First-principles data

formula & symmetry & system & theory & strain energy [meV per atom] & direction-averaged in-plane stress σ$_{ip}$ (positive for tension) [GPa] \\
\hline
hafnium titanate (HfTiO$_{4}$) & I$\bar{4}$m2 & (100) biaxial strain, ε = -2% & SevenNet-0 (machine-learned potential) & 10.24 & -6.466 \\